Calculated properties

gaseous RuOCl4, name: tetrachlorooxoruthenium; ωB97M-V//ωB97X-D3(BJ) (remark: not checked against measurements; unsure, as CCSD(T) disagrees); VEA 4.04 eV; anion VDE 5.14 eV
gaseous RhI, name: rhodium monoiodide; CCSD(T)//ωB97X-D3(BJ) (remark: not checked against measurements; spin-contaminated; probably a little low, as the bonds to iodine come out too short); VEA 1.67 eV; anion VDE 1.67 eV
gaseous MnI3, name: manganese triiodide; r²SCAN-D4//ωB97X-D3(BJ) (remark: not checked against measurements; probably a little low, as the bonds to iodine come out too short); VEA 3.15 eV